formula, case, functional, remark, result
(0001)-oriented β-Si3N4 with 6.0 NH2 and 6.0 NH surface species per nm², "band of the bend of NH bonded to two Si (mixed with the antisymmetric Si-N stretch of NH bonded to two Si; one mode per cell) at the reacting site after the step N-H* + Hf(OMe)4 → N-Hf(OMe)3* + MeOH, lateral cell size 1.5 nm²", rev-vdW-DF2, such values missed their lab check in r2SCAN+rVV10; the product may have lower forms, harmonic frequency 1132 cm^-1
amorphous InGaZnO4 with 6.9 OH per nm², "band of the O-H stretch of hydrogen-bonded OH bonded to Ga and In (one mode per cell) at the reacting site after the step O-H* + O-AlCl2* → (O)2AlCl* + HCl (earlier: AlCl3 monomer binds at O-H and loses Cl as HCl), 1.2 nm² cell", r²SCAN+rVV10, "such values missed their lab check in r2SCAN+rVV10; one small patch, and a learned potential made the glass; other bonds also changed, which the equation doesn't show; the product may have lower forms", harmonic frequency 2956 cm^-1; harmonic vibrational frequency upon H-to-D isotopic substitution 2161 cm^-1
α-cristobalite SiO2(101) with 4.9 single silanols per nm², "band of the wag of NH2 bonded to N (mixed with the antisymmetric Mo-Cl stretch of Cl bonded to Mo; skeletal bend at Mo bonded to three Cl, N and O; one mode per cell) at the reacting site after the step O-MoCl4* + N2H4 → O-MoCl3(NHNH2)* + HCl (earlier: MoCl5 binds at O-H and loses Cl as HCl), 1.6 nm² cell", GGA-PBEsol, such values missed their lab check in r2SCAN+rVV10; the product may have lower forms, harmonic frequency 479 cm^-1
GaN (gallium nitride), "Mg_{Ga}–F_{i} complex, charge 0, Cs symmetry, local vibrational mode: the 2nd highest of 6, mostly of atoms other than the defect's F and Mg", RPBE at r²SCAN's lattice, may lie within the host's longitudinal optical band, harmonic vibrational frequency 750 cm^-1